With DFT-r2SCAN, we obtain for a substitutional Pb impurity at the Al site in AlBN₂ in P3m1, no. 156 (1 in every 9 substituted) (remark: doubtful: it includes the strain energy of another functional's geometry) a substitution energy of 9.44 eV.
Calculations on a substitutional Se impurity at the O site (site 1 of 8) in ordered Mg₀.₅Zn₀.₅O in Cm, no. 8 (1 in every 16 substituted) with DFT-PBE yield a substitution energy of 4.12 eV.
Calculations on a substitutional B impurity at the C site (site 1 of 5) in Ti₂Si₃C₅ in Cm, no. 8 (1 in every 15 substituted) with DFT-PBE (remark: doubtful: it includes the strain energy of another functional's geometry) yield a substitution energy of 1.64 eV.
Calculations on a substitutional B impurity at the C site (site 2 of 6) in HfSi₅C₆ in Pm, no. 6 (1 in every 12 substituted) with MACE-MPA-0 (machine-learned potential) yield a substitution energy of 1.46 eV.
Calculations on a substitutional Al impurity at the Ge site in ordered Ge₀.₂₅Si₀.₇₅ in P3m1, no. 156 (-1.5% biaxial strain in the (0001) plane, 1/9 doping) with PET-OMat-S (machine-learned potential) yield a substitution energy of 0.60 eV.
With DFT-PBE, we obtain for a substitutional Hg impurity at the Na site in Nb₂LiNaO₆ in R3, no. 146 (1 in every 4 substituted) (remark: doubtful: it includes the strain energy of another functional's geometry) a substitution energy of 4.75 eV.
Calculations on a substitutional S impurity at the Br site in Na₄PBr in R-3m, no. 166 (1 in every 4 substituted) with DFT-PBEsol yield a substitution energy of 0.55 eV.
Calculations on Fe substituting for Nb in NbNiSi in F-43m (1 in 8) with DFT-r2SCAN (remark: doubtful: it includes the strain energy of another functional's geometry) yield a substitution energy of 0.39 eV.